SevenNet-0 (machine-learned potential) gives PtPdSi (F4̄3m, #216) (on the lattice of PtNiSi) (remark: without LO-TO splitting) a highest Γ-point phonon frequency of 365 1/cm.